1. 4H-silicon carbide [P6₃mc, hexagonal], Ba dopant on a C site, hexagonal C position in the 4H lattice, charge q = +2, 2 unpaired e⁻, free-carrier scattering omitted, defects at 1E20/cm3, directional avg.: HSE06 (partly with r2SCAN force constants) + T-matrix and Boltzmann transport (remark: the same calculation in r2SCAN missed its lab check on dopants that give free carriers; the defect's scattering is probably a little low; leaves out scattering by the defect's spin or reorientation; from a small supercell, whose images affect the defect strongly) reduction of the lattice thermal conductivity at 300 K 72 %, added thermal resistivity at 300 K 5.3 m K/kW